Simulation summary

r²SCAN+rVV10 on rescaled rev-vdW-DF2 geometries predicts that the CsCl-type RuSi(110) slab with one S-for-Ru substitution 0.2 Å below its Ru/Si-terminated surface (S relaxes off the site) (remark: the same calculation in rev-vdW-DF2 missed its lab check on pure metals) has an E_sub (S from H2S(g) − H2(g), Ru to Ru(s)) of 0.47 eV and a ΔE_seg (this site minus the equivalent site at 4.2 Å depth) of -4.33 eV.

LAK on r²SCAN geometries gives a Zn atom (bonded to 4 O; 2.45 Å from the defect) at interstitial H (charge -1; as a hydroxyl; nearest metals Zn at 2.4 Å, Zn at 2.5 Å, Zn at 2.5 Å, Zn at 2.6 Å and Zn at 2.7 Å) in non-crystalline In-Zn oxide of metal composition In:Zn = 1:5 (remark: such values missed their lab check; a learned potential made the glass; metals trap two of the electrons, and in HSE06 such forms are almost never as stable as charge +1; includes a lasting rearrangement of the glass) an electric quadrupole interaction constant C_Q(⁶⁷Zn) of 37.2 MHz.

HSE06 ΔSCF on r²SCAN+rVV10 geometries gives a C atom (bonded to H and 2 C, and to Hf of the surface) of intact adsorbed MgCp2 on hydroxylated monoclinic HfO2(-111) surface (2.3 terminal OH/nm², 2.3 bridging OH/nm²) (coverage 0.76 per nm²) (remark: not checked against measurements; partly dissociated, with a bond stretched by over 18%) a ΔBE(C 1s) vs. C bonded to H, 2 C and Mg in MgCp2(g) of -1.52 eV.

PBEsol ΔSCF on r²SCAN+rVV10 geometries predicts that a C atom (in a molecule with no bond to the surface; bonded to 3 H and C; C-C 1.52 Å) of intact adsorbed (2,4-dimethylpentadienyl)(ethylcyclopentadienyl)ruthenium on amorphous SiO2 bearing 4.1 OH groups per square nanometer (coverage 0.69 per nm²) (remark: its lab check passed, but had no case like this; one small patch, and a learned potential made the glass; the surface is metastable, as it has a lower form) has a C 1s core-level binding energy (CLBE, from the surface's pre-adsorption vacuum level, aligned to one measured peak) of 289.81 eV.

scalar-relativistic LDA gives a pair of neutral Mg atoms in vacuum (lowest electronic state found, head-on collision, by centre-of-mass energy) (remark: not checked against measurements) a minimum interatomic separation R_min in a collision at 1 eV of 2.327 Å, a minimum interatomic separation R_min in a collision at 3 eV of 1.985 Å, a minimum interatomic separation R_min in a collision at 10 eV of 1.474 Å, a minimum interatomic separation R_min in a collision at 30 eV of 1.076 Å, a minimum interatomic separation R_min in a collision at 100 eV of 0.793 Å and a minimum interatomic separation R_min in a collision at 300 eV of 0.569 Å.

PBEsol on r²SCAN geometries predicts that an additional potassium atom in the amorphous AlN matrix (charge +1, Fermi level at mid-gap, mean over cells' lowest sites) (remark: not checked against measurements; a learned potential made the glass; the glass settled further in some cells) has a dissolution energy relative to bulk K of 0.77 eV and an insertion energy relative to an isolated K atom of -0.16 eV.

HSE06-D3(BJ)//r²SCAN+rVV10 gives the reaction Zn* + 2 Cl* + CH4(g) → Zn vacancy + ZnCl(CH3)(g) + HCl(g) at a top Zn atom (originally bonded to 4 Cl) on (100)-oriented δ-ZnCl2 surface (1.82 nm² cell) (remark: r2SCAN+rVV10 missed its lab check on which materials etch) an energy of the overall reaction per atom removed of 3.98 eV.

HSE06 ΔSCF on r²SCAN geometries predicts that an In atom (with a share of the trapped electrons; neighbours O at 2.15, 2.17, 2.51 and 2.52 Å; nearest metal In at 3.09 Å; 1.71 Å from the defect) at an O vacancy (charge 0; the missing O was bonded to 3 In; nearest metals In at 1.7 Å, In at 2.1 Å, In at 2.3 Å, In at 3.3 Å and In at 4.0 Å) in amorphous In2O3 (remark: not checked against measurements; a learned potential made the glass; the structure isn't a minimum in HSE06; it may ionize in a larger cell) has a ΔEB(In 3d) with respect to the pristine-film In average of -0.44 eV.

HSE06 hybrid DFT gives ZrPtGa (space group P-62c) (r2SCAN structure) an average Fermi velocity of 2.93 ×10⁵ m/s.

HSE06 hybrid DFT gives tetragonal ZrO2:In,Nb (P42/nmc, 3.12% In and 3.12% Nb relative to all cations) (stress-free, one quasi-random Zr30InNbO64 cell) (remark: not checked against measurements) a shortest pseudocubic lattice parameter of 5.074 Å, a bpc (apc ≤ bpc ≤ cpc) of 5.075 Å and a longest pseudocubic axis of 5.214 Å.

HSE06 hybrid DFT predicts that the O vacancy adjacent to the O vacancy in wurtzite ZnO (net spin 1 μB at charge +1 and 0 μB at charge 0) (remark: one charge is never the lowest (negative U); the pair isn't bound at some charges; such barriers missed their lab check, and real ones can be far lower) has a ΔEb for electron capture, q = +1 (classical, from potential energy curves along the configuration coordinate) of 0.00 eV, a ΔEb for e⁻ capture (Marcus), initial charge state +1 of 0.00 eV, a hole capture barrier Eb (classical, CCD, initial charge state q = 0) of 0.28 eV and a hole capture barrier from Marcus theory (initial charge state 0) of 0.09 eV.

transition-state theory with Eckart tunneling on PBE0-D3(BJ)//ωB97X-D3(BJ) gives the gas-phase addition reaction of MoO2Cl2 with SiH4 giving Mo(SiH3O)(OH)Cl2 (remark: not checked against measurements; needs a change of spin, so may be far slower; may be far slower at low pressure; a path in another spin may be far faster) a log10 of the high-pressure-limit rate constant (cm³ molecule⁻¹ s⁻¹) for the singlet pathway at 100 °C of -34.5, a log10 of the high-pressure-limit rate constant (cm³ molecule⁻¹ s⁻¹) for the singlet pathway at 200 °C of -30.2, a log10 of the high-pressure-limit rate constant (cm³ molecule⁻¹ s⁻¹) for the singlet pathway at 300 °C of -27.3 and a log10 of the high-pressure-limit rate constant (cm³ molecule⁻¹ s⁻¹) for the singlet pathway at 400 °C of -25.2.